Simulation summary

| formula | case | functional | remark | result |
|---|---|---|---|---|
| In-Zn-O in the amorphous phase (In:Zn at. ratio 1:2) | Zn atom (bonded to 4 O; 3.40 Å from the defect) at an O vacancy holding one H (charge -1; as H on metal; the missing O was bonded to 3 In and 1 Zn; nearest metals In at 2.2 Å, In at 2.2 Å, Zn at 2.3 Å, In at 2.3 Å and In at 3.1 Å) | HSE06 on r2SCAN geometries | such values missed their lab check; a learned potential made the glass; it may ionize in a larger cell; metals trap two of the electrons, and in HSE06 such forms are almost never as stable as charge +1; the sign means little, as η is near 1 | quadrupole coupling C_Q of ⁶⁷Zn -16.7 MHz |
| Ga-Zn-O in the amorphous phase (Ga:Zn at. ratio 2:1) | Zn atom (bonded to 4 O; 3.82 Å from the defect) at an O vacancy with one H 2.3 Å away (charge -1; as H on metal; the missing O was bonded to 2 Ga and 1 Zn; the metals nearest to the vacant site are Zn at 1.2 Å, Ga at 1.7 Å, Ga at 2.5 Å, Ga at 3.0 Å and Ga at 3.1 Å) | HSE06 on r2SCAN geometries | such values missed their lab check; a learned potential made the glass; metals trap two of the electrons | quadrupole coupling C_Q of ⁶⁷Zn 17.6 MHz |
| amorphous indium gallium zinc oxide with an atomic ratio of In:Ga:Zn = 2:1:2 | Zn atom (bonded to 4 O; 3.69 Å from the defect) (the higher in coupling of 2 such) at an O vacancy (charge 0; the missing O was bonded to 1 In and 3 Zn; nearest metals Zn at 1.5 Å, In at 1.9 Å, Zn at 2.3 Å, Zn at 2.5 Å and Zn at 3.7 Å) | HSE06 on r2SCAN geometries | such values missed their lab check; a learned potential made the glass | quadrupole coupling C_Q of ⁶⁷Zn 12.2 MHz |
| In-Zn-O in the amorphous phase (In:Zn at. ratio 1:1) | Zn atom (bonded to 4 O; 3.49 Å from the defect) at interstitial H (charge -1; as H on metal; nearest metals In at 1.8 Å, In at 2.7 Å, Zn at 2.9 Å, In at 2.9 Å and Zn at 3.5 Å) | HSE06 on r2SCAN geometries | such values missed their lab check; a learned potential made the glass; the structure isn't a minimum in HSE06; usually not the lowest form at this charge | quadrupole coupling C_Q of ⁶⁷Zn 25.6 MHz |
| amorphous indium gallium zinc oxide with an atomic ratio of In:Ga:Zn = 1:3:2 | Zn atom (bonded to 4 O; 4.00 Å from the defect) at an O vacancy (charge +2; the missing O was bonded to 2 Ga and 1 Zn; nearest metals Ga at 1.9 Å, Zn at 2.6 Å, Ga at 2.6 Å, Ga at 3.3 Å and Zn at 3.4 Å) | HSE06 on r2SCAN geometries | such values missed their lab check; a learned potential made the glass | quadrupole coupling C_Q of ⁶⁷Zn 27.8 MHz |
| amorphous In-Ga-Zn oxide (In:Ga:Zn = 3:2:1) | Zn atom (neighbours O at 1.88, 1.92, 2.12 and 2.16 Å; nearest metal Ga at 3.04 Å; 2.79 Å from the defect) at interstitial H (charge +1; as a hydroxyl; nearest metals In at 2.5 Å, Zn at 2.5 Å, Zn at 2.8 Å, In at 2.9 Å and In at 3.0 Å) | r2SCAN meta-GGA | such values missed their lab check; a learned potential made the glass | quadrupole coupling C_Q of ⁶⁷Zn 53.7 MHz; field-gradient asymmetry η 0.62 |
| amorphous indium gallium zinc oxide with an atomic ratio of In:Ga:Zn = 2:3:1 | Zn atom (bonded to 4 O; to 5 O without the defect; 2.15 Å from the defect) at an O vacancy holding one H (charge +1; as H on metal; the missing O was bonded to 2 Ga and 1 Zn; nearest metals Ga at 1.7 Å, Zn at 2.2 Å, Ga at 2.2 Å, Zn at 2.8 Å and Ga at 3.2 Å) | HSE06 on r2SCAN geometries | such values missed their lab check; a learned potential made the glass; includes a lasting rearrangement of the glass | quadrupole coupling C_Q of ⁶⁷Zn 9.3 MHz |
| amorphous indium gallium zinc oxide with an atomic ratio of In:Ga:Zn = 2:1:1 | Zn atom (bonded to 4 O and 1 H; to 4 O without the defect; 2.10 Å from the defect) at an O vacancy with one H 2.6 Å away (charge -1; as H on metal; the missing O was bonded to 1 In, 1 Ga and 2 Zn; the metals nearest to the vacant site are Ga at 1.6 Å, In at 1.7 Å, Zn at 2.2 Å, Zn at 2.3 Å and Zn at 3.6 Å) | r2SCAN meta-GGA | such values missed their lab check; a learned potential made the glass; metals trap two of the electrons, and in HSE06 such forms are almost never as stable as charge +1 | quadrupole coupling C_Q of ⁶⁷Zn -21.1 MHz; field-gradient asymmetry η 0.74 |